Calculated properties

r2SCAN+rVV10 predicts that Ti2O3F2·4H2O [#12] has a formation energy of -1.93 eV/atom.
DFT (PBEsol) gives YScS3 [Cmcm] a volume per atom of 19.9 Å³/atom.
r2SCAN+rVV10 gives Mg2Al2Se5 [P-3m1] a volume per atom of 23.1 Å³/atom.
r2SCAN meta-GGA gives KGa2AlF6 [#225] an electronic part of the relative permittivity (εel) of 2.79, a lowest zone-center optical phonon frequency of -104 cm⁻¹ and a max. Gamma-point phonon frequency (incl. LO/TO splitting) of 646 cm⁻¹.
r2SCAN meta-GGA predicts that CaZrSi2O7 [#5] has an electronic part of the relative permittivity (εel) of 3.17, a lowest zone-center optical phonon frequency of 83 cm⁻¹ and a max. Gamma-point phonon frequency (incl. LO/TO splitting) of 1104 cm⁻¹.
a calculation of effective masses (r2SCAN on HSE06+D3's structure, without spin-orbit coupling) gives MoSeS [#187] an average effective mass of holes of 0.74 m0, a conduction-band density of states effective mass of 2.17 m0, a smallest principal value of the conduction-band effective mass tensor of 0.45 m0, a largest principal value of the conduction-band effective mass tensor of 5.17 m0, an energy of the next band above the CBM at the same k-point, relative to the CBM of 0.89 eV and a valence-band DOS effective mass of 0.76 m0.
r2SCAN meta-GGA gives Sr2PbSi2 [#65] a ρ of 5.21 g/cc, an energy relative to the most stable decomposition products of 19 meV/atom, a cohesive energy per atom of 3.67 eV/atom and a DOS at the Fermi level of 0.31 per eV per atom.
a learned potential, in random cells that it relaxed and DFT didn't predicts that Sc2OsIn [#123] (pair: In Os) has a MLIP ordering energy of 63 meV/atom.
a learned potential, harmonic, on a structure that the potential relaxed and DFT didn't predicts that ZrTi3H4 [#65] (element: H) has a frequency of the softest zone-centre optic mode with a machine-learning interatomic potential (negative when imaginary) of 158 cm⁻¹, a highest Γ-point phonon frequency without LO-TO splitting (machine-learning potential) of 1430 cm⁻¹, a minimum phonon frequency over cell-doubling q-points with a machine-learned interatomic potential (negative values denote imaginary frequencies) of 86 cm⁻¹, a wavenumber of the largest imaginary mode from a machine-learned force field (written as negative, 0 if absent) of 0 cm⁻¹, an upper limit of the phonon spectrum predicted by an ML potential of 1432 cm⁻¹ and a first moment of the normalised phonon DOS from a machine-learned potential of 757 cm⁻¹.
r2SCAN+rVV10 gives TlICl [#166] a formation energy of -0.72 eV/atom.
optB86b-vdW predicts that Tl2PbGeI6 [R3] has a volume per atom of 42.2 Å³/atom.
r2SCAN+rVV10 gives K2PtTe [#63] a lowest zone-center optical phonon frequency of -21 cm⁻¹ and a max. Gamma-point phonon frequency (incl. LO/TO splitting) of 188 cm⁻¹.
HSE06 hybrid DFT gives ScSI [#59] a computed band gap of 2.47 eV.
r2SCAN+rVV10 gives Rb2CuRhBr6 [#164] a volume per atom of 28.1 Å³/atom.
r2SCAN meta-GGA gives Zn(NO3)2 [#205] a net magnetization of 0.00 μB per atom.
r2SCAN meta-GGA predicts that LaLuMg2 [#225] has a formation energy of -0.08 eV/atom.